Computed values

When Mn3Zn2O8 (C2/m) is calculated with DFT-PBE, the formation energy is -1.62 eV/atom.
We ran DFT-r2SCAN on MnMgGe (P4/nmm) and found that its density is 4.57 g/cm³, its energy above competing phases is 59 meV/atom, its cohesive energy is 3.18 eV/atom and its states at Fermi level is 0.19 per eV per atom.